C2LaMnRu in No. 119 by r²SCAN → magnetization M 0.5 Bohr magnetons per atom
Ba8FeNb6O24 in No. 12 by r2SCAN+U → magnetization M 0.0 Bohr magnetons per atom
Ca3Co3(AsO4)4 in P21/c by r2SCAN+U → magnetization M 0.0 Bohr magnetons per atom
Cl6InRbU in No. 163 by r2SCAN+U → magnetization M 0.2 Bohr magnetons per atom
NaScNp2O8 in Cmmm by r2SCAN+U → magnetization M 0.0 Bohr magnetons per atom
La2PSr in No. 160 by r2SCAN+rVV10 → magnetization M 0.2 Bohr magnetons per atom
Ba6PtZn in P-31c by r²SCAN → magnetization M 0.0 Bohr magnetons per atom
AgMgY3 in No. 63 by r²SCAN → magnetization M 0.3 Bohr magnetons per atom
Sn4Sr2Y3 in No. 14 by r²SCAN → magnetization M 0.1 Bohr magnetons per atom
Au3NiTi8 in No. 123 by r²SCAN → magnetization M 0.0 Bohr magnetons per atom
Sr2Ca3Si4 in P21/c by r²SCAN → magnetization M 0.1 Bohr magnetons per atom
Ba2CrLuO6 in No. 225 by r2SCAN+U → magnetization M 0.1 Bohr magnetons per atom
Br6HgNpTl in No. 149 by r2SCAN+rVV10 → magnetization M 0.0 Bohr magnetons per atom
O5Sr2Ti2 in No. 55 by r2SCAN+U → magnetization M 0.0 Bohr magnetons per atom
Cs4IrO6 in No. 167 by r²SCAN → magnetization M 0.1 Bohr magnetons per atom
Br6KOs in No. 166 by r2SCAN+rVV10 → magnetization M 0.0 Bohr magnetons per atom